Simulation summary

Crystal; Symmetry; System; Method; Remark; Result; observed
InVO4; I41/a; on the lattice of ScVO4; HSE; -; lowest zone-center optical phonon frequency (negative if imaginary) 140.2 cm^-1; -
gamma-magnesium orthogermanate; -; uniaxial [001] strain of -1.5%; GW (G0W0@HSE06); -; calculated minimum vertical band gap 6.737 eV; Mg2GeO4 (spinel, Fd-3m): optical gap 5.1 eV (film, spectroscopic ellipsometry)
GdCuO2; P63/mmc; at 3 GPa; r²SCAN; -; lowest zone-center optical phonon frequency (negative if imaginary) 24.43 cm^-1; -
Ga₃Co₂Ir; P4/mmm, no. 123; -; HSE03; doubtful; volume per atom 13 Å³/atom; -
Ag4TeS7; P1; -; AM05; -; calculated bandgap energy 1.3 eV; -
Pt₂Nb; Immm, no. 71; +1.5% shear deformation between [100] and [001]; HSE; -; lowest zone-center optical phonon frequency (negative if imaginary) 107.7 cm^-1; -
ZrTe₂S; P2₁/m, no. 11; -; r²SCAN+D3(BJ); -; density of states N(E) averaged over approximately E_F ± 0.2 eV 0.163 states/eV per atom; -
CaB₂SiO₆; R3̄, no. 148; -; DFT-LDA; -; m_e* 1.70 m_0; -
SnZnRb₂Te₄; I4̄2m, no. 121; -; HSE; -; volume per atom 36 Å³/atom; -
CdHg2Te3; I-4m2; -; r²SCAN+D3(BJ); -; ΔE_f -0.3 eV per atom; -
CuV2O6; P-1; -0.5% uniaxial strain along [001]; MACE-MPA-0+D3(BJ) (machine-learned potential); -; lowest zone-center optical phonon frequency (negative if imaginary) 100.7 cm^-1; -
potassium dichloroiodate; P6₃/mmc, no. 194; -; HSE06+BSE; -; binding energy E_b of the lowest-energy direct exciton 2.569 eV; -
NiRhZn₄; I4/mmm, no. 139; -; PET-OMat-S (machine-learned potential); -; ΔE_f -0.3 eV per atom; -
YIn₂Sc₂N₅; R3m, no. 160; -; HSE; -; calculated bandgap energy 2.2 eV; -
copper gallium diselenide; P3m1, no. 156; -; HSE; doubtful: it includes the strain energy of another functional's geometry; ΔE_f -0.5 eV per atom; CuGaSe2 (I-42d): formation enthalpy -316.6 kJ/mol
Ga₂InBP₄; Pm, no. 6; -; r²SCAN; -; volume per atom 19 Å³/atom; -
InCu₂TlCl₆; R3̄, no. 148; -; vdW-DF-cx; -; "Voigt–Reuss–Hill shear modulus 2.98 GPa; aggregate Young's modulus Y (VRH) 8.59 GPa; second-order elastic constant C11 37.13 GPa; second-order elastic constant C12 22.19 GPa; second-order elastic constant C13 22.84 GPa"; -
silver aluminate; I4̄2d, no. 122; -; HSE; -; "D_calc 5.434 g cm⁻³; avg. NN distance r_NN 1.923 angstrom; a-axis lattice constant 4.988 angstrom; c 8.195 angstrom; average distance from the Ag site to its 4 nearest neighbors 2.409 angstrom"; -
Rb₅ClI₄; Immm, no. 71; -; r²SCAN; -; "lowest zone-center optical phonon frequency (negative if imaginary) 15.93 cm^-1; mean clamped-ion dielectric constant 2.579; long-wavelength refractive index n_∞ averaged over polarisation directions 1.606"; -
scheelite SrWO4; I41/a; -; DD-r²SCANH+SOC; -; calculated bandgap energy 7.6 eV; -
Sc3TaO; Pm-3m; -; r²SCAN; -; "density of states N(E) averaged over approximately E_F ± 0.2 eV 1.323 states/eV per atom; direction-averaged ω_p 3.429 eV; ⟨ρλ⟩ (orientational average) 9.605 10⁻¹⁶ Ω m²"; -
BiScO₃; Cc, no. 9; -; DFT-LDA; doubtful: it includes the strain energy of another functional's geometry; ΔE_f -2.7 eV per atom; -
Ta3Mo; P4/nmm; -; r²SCAN+SOC; -; volume per atom 17 Å³/atom; -
InMg₂NaSe₄; I4̄2m, no. 121; -; PET-OMAD-S (machine-learned potential); -; incompressibility 38 GPa; -